Computed values

Formula & Symmetry & Method & Reflectance (450 nm) [%] & Reflectance (550 nm) [%] & Reflectance (633 nm) [%] & Reflectance (650 nm) [%] \\
\hline
Ca2 Ga1 Ge3 Pt2 & Cm, monoclinic & r²SCAN & 45 & 46 & 46 & 46 \\
La2ScCu2 & P4/mbm & r²SCAN & 45 & 47 & 61 & 63 \\
Ge2 In3 La3 Pt1 & P$\bar{6}$2m, hexagonal & r²SCAN & 53 & 51 & 55 & 54 \\
SrPdSbO6 & P312 & r²SCAN & 20 & 15 & 13 & 13 \\
Mg1 Nb1 Pt6 & P4/mmm, tetragonal & r²SCAN & 65 & 60 & 56 & 57 \\
Ag2 Al2 Au5 & C2/m, monoclinic & r²SCAN & 65 & 75 & 77 & 77 \\
Ir2 Sr1 Ti2 & I4/mmm, tetragonal & r²SCAN & 44 & 44 & 46 & 46 \\
Ga1 Pt7 & Fm$\bar{3}$m, cubic & r²SCAN & 63 & 68 & 69 & 70 \\
As4 Ni7 Ti3 & C2/m, monoclinic & r²SCAN & 52 & 54 & 55 & 55 \\
Ag3 Au1 Ba2 Bi4 & P$\bar{4}$m2, tetragonal & r²SCAN+rVV10 & 50 & 49 & 45 & 45 \\
Al1 B4 Zr1 & P6/mmm, hexagonal & r²SCAN & 40 & 42 & 47 & 48 \\
Bi4 Pd8 S1 & Pmm2, orthorhombic & r²SCAN & 55 & 59 & 61 & 61 \\
Al1 Ti3 & P6$_3$/mmc, hexagonal & r²SCAN & 58 & 56 & 55 & 54 \\
Ba2AuZnN & P21/m & r²SCAN+rVV10 & 33 & 31 & 25 & 25 \\
Au1 Ca2 Ga4 Ir3 & P$\bar{4}$m2, tetragonal & r²SCAN & 54 & 61 & 63 & 63 \\
Ba3 In2 Sn4 Zn2 & P$\bar{3}$m1, trigonal & r²SCAN & 48 & 48 & 48 & 48 \\